[DFT (r2SCAN)] Ta2V3Ru (R-3m): mean net atomic charge of Ta from Bader analysis = 0.57 e, mean net atomic charge of V from Bader analysis = 0.29 e, mean net atomic charge of Ru from Bader analysis = -2.02 e